Q: What does r2SCAN+rVV10 give for an otherwise bare anatase TiO2(101) slab carrying 0.9 adsorbed HCl per nm² (1.16 nm² slab cell) (remark: from a provisional projection)?
A: The initial-state average ICOHP of the back bonds to Ti left unbroken, for surface O that gains 1 added H neighbours is -5.92 eV and the final-state average ICOHP of the unbroken back bonds to Ti of surface O atoms having 1 added H neighbors is -3.64 eV.